Simulation summary

Calculations on an O atom (bonded to 2 In and 1 Zn; to 3 In and 1 Zn without the defect; 2.65 Å from the defect) at an O vacancy (charge +2; the missing O was bonded to 2 In and 1 Ga; nearest metals In at 2.2 Å, Ga at 2.3 Å, In at 2.4 Å, In at 3.3 Å and Ga at 3.6 Å) in low-density a-InGaZnO4 (ρ = 5.53 g/cm³) with HSE06 on r2SCAN geometries (remark: such values missed their lab check; a learned potential made the glass) yield an electric quadrupole coupling constant C_Q of the O-17 nucleus of 6.94 MHz.